- LuZrN2 (R-3m): PBEsol ΔEf -1.96 eV atom⁻¹
- CaHgI2 (R-3m): RPA@r²SCAN ΔEf -1.47 eV atom⁻¹
- TaTiN2 (Pmma): MACE-MPA-0 (machine-learned potential) ΔEf -1.25 eV atom⁻¹
- CsAlSe2 (Ama2): r2SCAN ΔEf -1.37 eV atom⁻¹